DFT results

Formula, Symmetry, System, Method, Remark, Volume per atom [Å3/atom]
rhombohedral ordered Cd₀.₈Hg₀.₂Te, R3m, P = 8 GPa, Stillinger-Weber (force field), -, 29
orthorhombic BiHf₂Zn₂Sb, Imma, -, r2SCAN+D3(BJ), -, 21
B2 iron monosilicide, -, P = 3 GPa, HSE03, -, 10
LiTiRhPb, F-43m, -, MS-B86bl, -, 16
rhombohedral MnGe₄SSe₄, R3m, -, PET-OMat-S (machine-learned potential), not the ground state, 23
Hg4ZnSeTe4, R3m, -, N12, -, 33
hexagonal AlInLa, P6₃/mmc, -, rVV10, -, 27
cubic GaRhRuZr, F4̄3m, -, PET-OMat-S (machine-learned potential), -, 16